DFT results

| Formula | Space group | Theory | Result |
|---|---|---|---|
| Pd<sub>5</sub>In | Cmmm, #65 | DFT (r2SCAN) | mean ε2 over 800–2500 nm (interband only, no Drude term) 44 |
| La<sub>2</sub>NiZn<sub>3</sub> | Pmm2, #25 | DFT (r2SCAN) | enthalpy of formation -0.35 eV per atom |
| Tl<sub>2</sub>ZnSnSe<sub>4</sub> | I-42m, #121 | r2SCAN+rVV10 | energy offset between the first and second valence bands 0.87 eV |
| Sr<sub>2</sub>AgAs | Fm-3m, #225 | r2SCAN+rVV10 | NN Sr–Ag separation 3.29 Å; NN Sr–As separation 3.29 Å |
| Sr<sub>5</sub>La<sub>3</sub>Mn<sub>4</sub>W<sub>4</sub>O<sub>24</sub> | P1, #1 | hybrid DFT (HSE06) | calculated bandgap energy 1.14 eV |
| NbCoRh | Cmcm | DFT (r2SCAN) | logarithmic derivative of the magnetic moment with respect to volume 5.21; bulk modulus 209 GPa |
| YCu<sub>2</sub>O<sub>4</sub> | C2/c, #15 | DFT (r2SCAN) | volume 10.8 Å³/atom |
| MnRh<sub>5</sub>Zn<sub>6</sub> | Immm, #71 | DFT (r2SCAN) | NN Rh–Zn separation 2.53 Å; NN Mn–Zn separation 2.66 Å |
| Nb<sub>2</sub>VW<sub>8</sub> | C2/m, #12 | DFT (r2SCAN) | enthalpy of formation -0.06 eV per atom |
| Ti<sub>6</sub>Pt<sub>7</sub>Al<sub>16</sub> | Fm-3m, #225 | DFT (r2SCAN) | wavelength of the dip in reflectivity 720 nm; reflectivity at the dip 48 % |
| CoBiSb | Pmn2<sub>1</sub>, #31 | DFT (r2SCAN) | second-order elastic constant C<sub>44</sub> 91.4 GPa; second-order elastic constant C<sub>55</sub> 44.1 GPa; second-order elastic constant C<sub>66</sub> 72.9 GPa |
| Cs<sub>2</sub>CuMnS<sub>4</sub> | Fddd, #70 | r2SCAN+rVV10 | n-type DOS effective mass 1.3 m₀; effective density of states for electrons at T = 300 K 3.6e+19 cm⁻³; spacing of the two lowest conduction bands in the spin channel of the CBM 0.00 eV; energy of the opposite-spin conduction band minimum above the CBM 0.95 eV; effective mass (holes) 0.95 m₀; valence band DOS mass 2.7 m₀ |